DFT results

transition-state theory on r2SCAN+rVV10 gives H2 adsorbed on a full inhibitor layer of octylphosphonic acid (bound by OctPO3H2 + OH* → PC8H18O3* + H2O; 0.7 per nm²) on methylated amorphous SiO2 with 2.8 Si-CH3/nm² and 1.4 OH/nm² (model of SiOCH) (1.45 nm² surface unit cell) (remark: this method missed its lab check on layers' densities and losses; one patch of a glass that a learned potential made; the slab may have a lower form) a k_B T² d ln k_des/dT for molecular desorption at 250 °C of 0.01 eV, a log10(ν_des / s⁻¹) for desorption of the intact molecule at 250 °C of 12.9, a log10 of the molecular desorption rate constant in s⁻¹ at 150 °C of 12.8, a log10 of the molecular desorption rate constant in s⁻¹ at 250 °C of 12.8, a log10 of the molecular desorption rate constant in s⁻¹ at 350 °C of 12.8 and a log10 of the molecular desorption rate constant in s⁻¹ at 450 °C of 12.8.